1. bare TiN(100) versus amorphous SiO2 with 4.1 OH per nm², initial uptake of MoCl5 after the inhibitor pyrrole (100 Pa; a layer with a one-molecule gap in each cell wherever it stays), precursor at 10 Pa: transition-state theory on rev-vdW-DF2//r2SCAN+rVV10 (no better than guessing on published processes) (remark: this method missed its lab check on sticking probabilities; first steps on ideal surfaces, not a film's selectivity; one patch of a glass that a learned potential made; the limits are for a further step that takes 1 s or no time; the slab has a lower form; this approach missed its lab check on selectivity; uptake on SiO2 is rough; uptake on TiN(100) may be too high) lower limit of lg(r_TiN(100)/r_SiO2) at 550 °C -0.1, upper limit of the base-10 logarithm of the uptake rate on TiN(100) relative to SiO2 at 550 °C 2.8